[PET-OMat-S (machine-learned potential)] SnCu4GeS6 (Cm), (100)-plane biaxial strain: +3%: strain energy = 13.99 meV atom⁻¹, direction-averaged in-plane stress σip (positive for tension) = 3.683 GPa
[r²SCAN] GeSi2 (I4_1/amd), (001)-plane biaxial strain: +0.8%: strain energy = 1.353 meV atom⁻¹, direction-averaged in-plane stress σip (positive for tension) = 1.384 GPa